Simulation summary

GaFrF4 [P4/nmm, No. 129]; r²SCAN; calculated least direct gap 6.32 eV
Si2O9P2 [R-3m, No. 166]; r²SCAN; hole self-trapping energy 1.61 eV; depth of the self-trapped hole's level 3.61 eV
(110) Rh2ScCa surface [Fm-3m, No. 225]; PBE; surface energy 1.13 J/m²
Li2Si2O5 [Ccc2, No. 37]; r²SCAN; formation energy -2.83 eV per atom; vs measured: formation enthalpy -602.5 kcal/mol (298 K, crystalline, from the elements)